Simulation summary

## substitutional Ru on Ni sites at the NiAl(110)/O-terminated α-quartz SiO2(0001) coincidence interface, most stable site, one solute atom per 1.74 nm², matched at 15:8 surface cells, rotated by 30°, SiO2 strained by 2.9% and 0.8%
r2SCAN results
remark: an idealized interface, with no sites tried inside the SiO2; the partner has distorted
r_min(Ru–Al) measured from the solute: 2.41 angstrom
r_min(Ru–Ni) measured from the solute: 2.79 angstrom
Bader charge on the Ru solute atom: -3.42 e
Voronoi volume of the Ru solute: 13.0 Å3